As measured, Lu3Al5O12 (Ia-3d) has a band gap of 7.0 eV (garnet). According to HSE06, Lu3Al5O12 (Ia-3d) has a theoretical band gap of 6.64 eV.
According to r2SCAN+rVV10, Rb2SiAs2 (Ibam) has a theoretical band gap of 1.31 eV.